Simulation summary

Crystal	Space group	System	Theory	Remark	Result
Ge$_5$Te$_6$	C2/m	neutral vacant Ge site (site 1 of 3), germanium-rich, 33 atoms/cell	HSE06	doubtful: it includes the strain energy of another functional's geometry	formation enthalpy 1.1 eV
Ir$_3$Se$_2$Te$_4$(110) surface	C2/m	7.7 Å thick layer	LDA	doubtful: it includes the strain energy of another functional's geometry	E$_{surf}$ 1.5 J/m^2
Mo5Se8Te2	-	sheet	HSE06@PBE	-	IP 5.3 eV
SnSi$_2$Ge$_3$	P6$_3$mc	neutral vacant Ge site (next to 4 Si), 36-site supercell, all Δμ = 0 relative to the elemental phases	TPSS	doubtful: it includes the strain energy of another functional's geometry	formation enthalpy 2.1 eV
Mg$_2$YNi	-	(001) film, thickness: approx. 12 Å, indexing: ordered cell, substitution: In for outermost Mg	r2SCAN	-	DOS within ~0.2 eV of E$_F$ 0.707 states/eV per atom
Ge3Si2	I41/amd	-	optPBE-vdW	-	theoretical smallest valence-to-conduction band gap at the same k-point 0.504 eV
Zn$_4$SSe$_3$(11$\bar{2}$0) surface	P3m1	5.9 Å thick layer	HSE06	-	theoretical smallest valence-to-conduction band gap at the same k-point 3.391 eV
C15 NbCr2	Fd-3m	Na substituting for Nb, 1 in 8	rev-vdW-DF2	-	DOS within ~0.4 eV of E$_F$ 0.925 states/eV per atom